Formula & Symmetry & System & Functional & Result \\
\hline
BiMoN3 & Ama2 & -1% uniaxial strain along [100] & r2SCAN & hole mass (harmonic mean over directions) 0.446 m_e; energy relative to the unstrained cell 1.005 meV/atom; uniaxial stress, positive in tension -2.026 GPa \\
TaFe$_6$Cd & No. 123 & - & WC & density of states within about 0.2 eV of the Fermi level 0.751 states/eV per atom; spin polarisation near the Fermi level -52.47 %; largest spin moment on one atom 2.278 μB \\
Rb$_2$SnSe$_2$O$_8$ & No. 166 & - & HSE06 & calculated smallest direct gap 4.877 eV; shear modulus (Hill average) 17.34 GPa; Young's modulus (Hill average) 45.01 GPa; elastic constant C11 63.06 GPa; elastic constant C12 29.88 GPa; elastic constant C13 20.99 GPa \\
SrSnZr$_2$O$_6$ & No. 146 & at 8 gigapascals & MS-B86bl & electron effective mass 0.71 electron masses \\